{"formula": "Co2PtAl3", "sg": "P4/mmm", "xc": "HSE12", "theoretical Eg [eV]": 0.00}
{"formula": "Al3Se2S", "sg": "P3m1", "case": "cell parameters taken from Ga3Se2S", "xc": "HSE06+D3(BJ)", "remark": "doubtful: a control may not isolate what it is meant to, or may not be quite as described", "theoretical Eg [eV]": 1.76}
{"formula": "Mn4Bi3", "sg": "C2/m", "xc": "HISS", "theoretical Eg [eV]": 0.00}
{"formula": "MnRhSi2", "sg": "P2_1", "case": "cell parameters taken from MnCoSi2", "xc": "DFT (r2SCAN)", "theoretical Eg [eV]": 0.00}
{"formula": "Ga3B2P2Sb3", "sg": "I-4m2", "xc": "hybrid DFT (HSE06)", "remark": "doubtful", "theoretical Eg [eV]": 0.32}
{"formula": "Pb2Mg2SeTe3", "sg": "P-4m2", "xc": "hybrid DFT (HSE06)", "theoretical Eg [eV]": 1.06}
{"formula": "Rb2K2ZnP2", "sg": "R-3m", "case": "+3.6% uniaxial strain along [1-100]", "xc": "hybrid DFT (HSE06)", "theoretical Eg [eV]": 1.40}
{"formula": "Sn2Pb2SSeTe2", "sg": "R3m", "xc": "DFT (r2SCAN)", "theoretical Eg [eV]": 0.22}
{"formula": "ZrScC4", "sg": "P6/mmm", "case": "cell parameters taken from ZrScB4", "xc": "DFT (r2SCAN)", "theoretical Eg [eV]": 0.00}
{"formula": "TaPd9Ga2", "sg": "I4/mmm", "case": "I4/mmm order with 56% unlike pairs", "xc": "HSEsol", "theoretical Eg [eV]": 0.00}
{"formula": "Pd5PtSn8", "sg": "P2/m", "case": "under +2.4% shear between [001] and [010]", "xc": "optB88-vdW", "theoretical Eg [eV]": 0.00}
{"formula": "TaTcIrAl", "sg": "P-43m", "xc": "DFT (PBEsol)", "theoretical Eg [eV]": 0.00}
{"formula": "ZrSnPt2Se8", "sg": "P1", "case": "-2% biaxial strain in the (001) plane", "xc": "r2SCANh", "theoretical Eg [eV]": 1.03}
{"formula": "CdSbP", "sg": "C2", "xc": "LAK", "theoretical Eg [eV]": 0.69}
{"formula": "In4AlP2Sb3", "sg": "C2", "case": "under +1.8% shear between [001] and [010]", "xc": "hybrid DFT (HSE06)", "theoretical Eg [eV]": 0.90}
{"formula": "Nb2Co5NiAl4", "sg": "I4/mmm", "xc": "hybrid DFT (HSE06)", "theoretical Eg [eV]": 0.00}